Simulation summary

La$_{4}$BiSb$_{3}$ [Pm-3m], neutral antisite Bi on the Sb sublattice, supercell size: 32 atoms, reference: pure elements by PBEsol+D3 (remark: doubtful: it includes the strain energy of another functional's geometry) → ΔE$_{f}$ 0.31 eV
ordered Ga$_{0.5}$Al$_{0.5}$N [P3m1], neutral Ga self-interstitial, supercell size: 36 atoms, reference: pure elements by PET-OMat-S (machine-learned potential) → ΔE$_{f}$ 8.40 eV
Si3GeSn2 [P3m1], neutral Sn-on-Ge antisite, 24-atom cell, from the pure elements by PBEsol → ΔE$_{f}$ 0.50 eV
NbO [Pm-3m], neutral interstitial H, O-rich case, periodic cell with 24 atoms by PBEsol → ΔE$_{f}$ -0.50 eV
Fe$_{6}$AlAsN$_{2}$ [I-42m], neutral antisite Al on the Fe sublattice (13-fold site), supercell size: 40 atoms, reference: pure elements by r2SCAN (remark: doubtful: it includes the strain energy of another functional's geometry) → ΔE$_{f}$ 0.36 eV
ordered W$_{0.5}$Mo$_{0.5}$O$_{3}$ [P4mm], neutral O vacancy defect (next to 1 W), supercell size: 32 atoms, reference: pure elements by r2SCAN → ΔE$_{f}$ 3.53 eV
CrSi [P2$_{1}$3], neutral interstitial H, Si-rich case, periodic cell with 32 atoms by SevenNet-0 (machine-learned potential) → ΔE$_{f}$ 0.09 eV
Sb$_{2}$Se$_{3}$, neutral Sb vacancy defect (3-fold site) in a sheet, Se-rich case, periodic cell with 30 atoms by WC → ΔE$_{f}$ 1.68 eV